regular Si-Si bond with added H and OH near the interface of SiO2 on Si0.5Ge0.5(001) strained to Si, depth in Si0.5Ge0.5 = 1.6 Å, relative to interface 1 by TASK (remark: one site in one model; one charge is only metastable; a lower structure may be missing; its rebonding leaves an atom further out short of a bond; its depth differs with its charge; the same calculation in HSE06 missed its lab check) -> (+2/+1) charge transition level above the VBM of Si0.5Ge0.5 -0.72 eV, (+1/0) charge transition level above the VBM of Si0.5Ge0.5 -0.85 eV